| crystal | system | theory | remark | result |
|---|---|---|---|---|
| α-cristobalite SiO2(101) surface with 4.9 single silanol groups per nm² | band of the Hf-O stretch of OH bonded to Hf (mixed with the motion of the slab's own bonds; the highest in wavenumber of 3 such; one mode per cell) at the reacting site before the step Hf-O-H* + ZrCl4 → Hf-O-ZrCl3* + HCl (earlier: HfCl4 binds at O-H and loses Cl as HCl, then H2O replaces the grafted group's Cl with OH, releasing HCl (three times)), 1.6 nm² cell | r2SCAN+rVV10 | not checked against measurements; less sure, as it couples to atoms that were held | infrared intensity (per cell, field normal to the surface) 66 km/mol |
| hydroxylated α-Al2O3(0001), with 15.3 bridging OH per nm² | band of the antisymmetric Mo-F stretch of F bonded to Mo (the lower in wavenumber of 2 such; 2 modes per cell) at the reacting site after the step O-MoF5* + H2O → O-MoF4(OH)* + HF (earlier: MoF6 binds at O-H and loses F as HF), 1.4 nm² cell | r2SCAN+rVV10 | not checked against measurements; the product may have lower forms; less sure, as it couples to atoms that were held | infrared intensity (per cell, field normal to the surface) 42 km/mol |
| clean Si(111)-2×2 with adatoms | band of the symmetric Si-H stretch of SiH3 bonded to Si (one mode per cell) at the reacting site after the step Si2H6(g) → Si2H5* + H* (at an adatom and the nearest rest atom (bare Si and bare Si)), 1.5 nm² cell | PBEsol | not checked against measurements; the product may have lower forms | infrared intensity (per cell, field normal to the surface) 9.2 km/mol |
| (0001) face of beta-Si3N4 carrying 6.0 NH2 sites and 6.0 NH sites per nm² | band of the bend of NH bonded to two Si (3 modes per cell) at the reacting site before the step N-H* + Hf(OMe)4 → N-Hf(OMe)3* + MeOH, 1.5 nm² cell | r2SCAN+rVV10 | not checked against measurements | infrared intensity (per cell, field normal to the surface) 36 km/mol |
| H-covered Ge(001)-2×1, with its top layer of Si | band of the bend of H bonded to two Si (the lower in wavenumber of 2 such; one mode per cell) at the reacting site after the step H* + H* → H2(g) (with both atoms from the first of two neighbouring top atoms that aren't dimerised (SiH-H and SiH-H); each site atom also has an outer H), 2.6 nm² cell | rev-vdW-DF2 | not checked against measurements; the product may have lower forms | infrared intensity (per cell, field normal to the surface) 0.0 km/mol |
| 4H-SiC(0001) surface with each topmost Si atom terminated by one OH group | band of the antisymmetric deformation of CH3 bonded to Si (6 modes per cell) at the reacting site after the step O-H* + SiMe3(NMe2) → O-SiMe3* + HNMe2, 1.0 nm² cell | PBEsol | not checked against measurements; an idealized termination; the product may have lower forms; rough, from few k-points | infrared intensity (per cell, summed over both in-plane directions) 11 km/mol |
| pristine W(110) slab | band of the up-and-down vibration of H bonded to three W (mixed with the in-plane vibration of H bonded to three W; 2 modes per cell) at the reacting site after the step H2 → H* + H* (H2 dissociates at a bond to H), 1.1 nm² cell | r2SCAN+rVV10 | not checked against measurements; the product may have lower forms | infrared intensity (per cell, field normal to the surface) 0.0 km/mol |
| clean Si0.75Ge0.25(001)-2×1 | band of the Si-H stretch of SiH bonded to Ge and two Si (one mode per cell) at the reacting site after the step Si2H6(g) → Si2H5* + H* (at the two atoms of one dimer (bare Si and bare Si)), 2.4 nm² cell | PBEsol | not checked against measurements; the product may have lower forms; rough, from few k-points | infrared intensity (per cell, summed over both in-plane directions) 6.1 km/mol |
| hydroxylated monoclinic HfO2(-111) slab carrying 2.3 bridging and 2.3 terminal OH groups per square nanometer | band of the antisymmetric C-H stretch of CH3 bonded to O (6 modes per cell) at the reacting site after the step O-H* + Hf(OMe)4 → O-Hf(OMe)3* + MeOH, 1.3 nm² cell | rev-vdW-DF2 | not checked against measurements; the product may have lower forms | infrared intensity (per cell, field normal to the surface) 17 km/mol |
| pristine Ru(0001) slab | band of the scissor of NH2 bonded to N and Ru (one mode per cell) at the reacting site after the step N2H4 → NHNH2* + H* (N2H4 dissociates at a bond to H), 1.0 nm² cell | rev-vdW-DF2 | not checked against measurements; the product may have lower forms | infrared intensity (per cell, field normal to the surface) 17 km/mol |
| AlN(0001), with NH2 on three in four of the top Al atoms and NH3 on the rest | band of the rock of NH2 bonded to Al (mixed with the wag of NH2 bonded to Al; rock of NH3 bonded to Al; the highest in wavenumber of 3 such; 5 modes per cell), 1.0 nm² cell | r2SCAN+rVV10 | not checked against measurements; the slab has an unscreened polarization field | infrared intensity (per cell, field normal to the surface) 26 km/mol |
| pristine Co(0001) slab | band of the wag of CH2 bonded to C and S (mixed with the rock of CH3 bonded to C; one mode per cell) at the reacting site after the step EtSH → SEt* + H* (EtSH dissociates at a bond to H), 0.8 nm² cell | r2SCAN+rVV10 | not checked against measurements; the product may have lower forms | infrared intensity (per cell, field normal to the surface) 9.0 km/mol |